Simulation summary

Crystal, Symmetry, Case, Method, Remark, Result
1T-Li2NiO2, -, -, WC, -, magnetic moment 0.40 μ_B/atom
Cu1 Ga1 Mg1 Y1, F-43m, -, HSE06, -, lowest zone-centre optic mode frequency (negative when imaginary) 99.58 cm⁻¹
Mg1 Pb2 Sn2 Te5, R3m, -, PBEsol, doubtful: the gap is so narrow that the bands may be inverted, electron effective mass 0.14 m0
KLi5Bi2, P3m1, -, PBEsol+D3(BJ), -, lowest zone-centre optic mode frequency (negative when imaginary) 32.19 cm⁻¹
Rb1 Se4 Te1 Tl1, Cm, -, r2SCAN, -, average distance from the Rb site to its 10 nearest neighbors 3.615 Å
Fe1 Rh2 Zr3, P4/mmm, -, LAK, -, magnetic moment 0.22 μ_B/atom
Al1 Bi2 F1 O4, C2/m, -, r2SCAN, -, theoretical Eg (direct) 3.584 eV
Hf1 N3 Na1 Zr1, C2/m, -, MACE-MPA-0 (machine-learned potential), -, atomic volume 13.0 A^3/atom
Ag2 I4 Se1, I4/m, using the Ag2TeI4 cell parameters, r2SCAN+D3(BJ)-ATM, without LO-TO splitting, highest Γ-point phonon frequency 139 cm⁻¹
F6 Fr2 Na1 Tl1, Fm-3m, -, PBEsol, doubtful, mh* (harmonic average over directions) 6.157 m0
Pd1 Rh1, P4/mmm, -, r2SCAN+SOC, -, "near-Fermi-level density of states (DOS, window half-width ≈ 0.2 eV) 1.623 states/eV per atom"
As1 Cd1 N1 Th1, R-3m, -1.5% uniaxial strain parallel to [11-20], PBEsol, -, elastic strain energy 1.831 meV atom⁻¹; longitudinal stress in uniaxial tension (+) or compression (−) -1.927 GPa
In1 Lu1 Zn2, Fm-3m, -, HSE06, -, atomic volume 19.8 A^3/atom
Al3 As1 In1 P3, Amm2, under 0.5 GPa pressure, HSE06, -, theoretical Eg (direct) 1.794 eV
C2 Mo4 Si1 Zn1, P-6m2, -, PET-MAD-S 1.6 (machine-learned potential), -, formation energy per atom -0.07 eV/atom
O4 Pb1 Si1, P2/c, -, r2SCAN, -, crystal density 7.887 g/cm3; average nearest-neighbor distance 1.828 Å; unit-cell edge length a 4.657 Å; b 5.569 Å; unit-cell edge length c 4.882 Å; lattice parameter β (conventional cell) 95.55 degrees